DFT results

crystal, system, theory, remark, "reaction energy, ΔE [eV]"
an O dangling bond (backed by three Hf) near the interface of amorphous HfO2 on monolayer WS2, "1.8 Å into the amorphous HfO2 from interface 1, total charge 0, reaction: O-H + H′2 → O-H′ + HH′", RPBE, one path at one site in one model; an end point may not be fully relaxed; the path dips below its end; not checked against measurements, 0.00
oxygen vacancy near the HfO2/Si(001) interface, "1.1 Å into the amorphous HfO2 from interface 1, the upper (001) face of Si against HfO2, total charge 0, reaction: the O vacancy + H2 → 2 H on its cations", HSE06, one path at one site in one model; the bonds that change differ from those named; an end point may not be fully relaxed; the path dips below its end; the reactants have a lower arrangement; not checked against measurements, -0.44
regular interfacial Si-N bond at polar 4H-SiC faces covered by nitrided SiO2, "0.3 Å into the amorphous SiO2 from interface 1, the Si face, (0001), of 4H-SiC against nitrided SiO2, total charge 0, reaction: Si-N + NH3 → Si-NH2 + H-N", HISS, one path at one site in one model; not checked against measurements, 2.45
Ge dangling bond bonded to two Si atoms and one Ge atom near the interface between SiO2 and fully relaxed Si0.5Ge0.5(001), "1.4 Å into the Si0.5Ge0.5 from interface 1, total charge 0, reaction: Ge-Cl + H2O → Ge-OH + HCl", HISS, one path at one site in one model; not checked against measurements, 0.80
"near-interface Ga dangling bond backed by three N, SiO2 on the polar faces of GaN", "0.7 Å into the GaN from interface 1, the Ga face, (0001), of GaN against SiO2, total charge 0, reaction: among the atoms of Ga-H + HCl, a step that breaks Ga-H and O-H and forms Ga-Cl and H-H", r2SCAN+rVV10, one path at one site in one model; not checked against measurements, -0.14
a Ga dangling bond (backed by three N) near the interface of SiO2 on the polar faces of Al0.25Ga0.75N, "0.6 Å into the Al0.25Ga0.75N from interface 1, the metal face, (0001), of Al0.25Ga0.75N against SiO2, total charge 0, reaction: among the atoms of Ga-H + H2O, a step that breaks Ga-H and O-H and forms Ga-O and H-H", RPBE, one path at one site in one model; not checked against measurements, 0.75